Q: What does PBE+D3 give for antifluorite dipotassium selenide (111) (Fm3̄m) (12.9 Å thick film) (remark: doubtful: it includes the strain energy of another functional's geometry)?
A: The surface energy is 0.2 J/m².

Q: What does PET-MAD-S 1.6 (machine-learned potential) give for the (100) face of silver titanium sulfide (Ag₄TiS₄) (I4̄2m) (5.9 Å thick film)?
A: The surface energy is 0.4 J/m².